When an O atom (bonded to 2 Ga and 1 Zn; 2.63 Å from the defect) at an O vacancy holding two H (charge 0; as two H on metals; the missing O was bonded to 2 Ga and 1 Zn; nearest metals Ga at 1.7 Å, Ga at 1.9 Å, Zn at 2.0 Å, Zn at 3.8 Å and In at 3.9 Å) in amorphous InGaZnO₄ (a-InGaZnO₄) is calculated with LAK on r2SCAN geometries (remark: such values missed their lab check; a learned potential made the glass), the C_Q (e²qQ/h) of ¹⁷O is 3.18 MHz. When an O atom (bonded to 3 In and 1 Zn; 3.90 Å from the defect) at interstitial H (charge -1; as H on metal; nearest metals In at 1.8 Å, In at 2.0 Å, In at 2.9 Å, In at 2.9 Å and In at 3.0 Å) in indium zinc oxide (amorphous, 1 In per 1 Zn) is calculated with HSE06 on r2SCAN geometries (remark: such values missed their lab check; a learned potential made the glass; usually not the lowest form at this charge), the C_Q (e²qQ/h) of ¹⁷O is 2.93 MHz. When an O atom (bonded to 3 In and 1 Zn; 2.91 Å from the defect) at an O vacancy (charge +2; the missing O was bonded to 2 In and 1 Zn; nearest metals Zn at 2.0 Å, In at 2.3 Å, In at 2.6 Å, Ga at 3.2 Å and Zn at 3.3 Å) in amorphous InGaZnO_x (In/Ga/Zn molar ratio 3/1/2) is calculated with DFT (r2SCAN) (remark: such values missed their lab check; a learned potential made the glass), the C_Q (e²qQ/h) of ¹⁷O is -2.02 MHz and the quadrupole asymmetry parameter η is 0.77. When an O atom (bonded to 3 Ga at 1.86 to 1.92 Å) in indium gallium oxide (amorphous, 1 In per 2 Ga) (undefected host, quenched structure no. 1) is calculated with HSE06 on r2SCAN geometries (remark: such values missed their lab check; a learned potential made the glass), the C_Q (e²qQ/h) of ¹⁷O is 5.15 MHz.